DFT results

1. α-cristobalite SiO2(101) surface with 2.4 OSi(CH3)3 and 2.4 OH groups per nm², surface O atom (bonded to H and Si, and to Si of the adsorbate; 3.3 Å below the adsorbate-free surface's top heavy atom) beside intact adsorbed SiH2, surface concentration Γ = 0.61 nm⁻²: PBEsol ΔSCF on r²SCAN+rVV10 geometries (remark: its lab check passed, but had no case like this; one of several forms of this termination; at best metastable, as a reacted form is lower) core-level O 1s binding energy (from the vacuum level of the adsorbate-free surface, calibrated to one measured line) 539.14 eV, core-level O 1s binding-energy shift (relative to the substrate's own line) 1.92 eV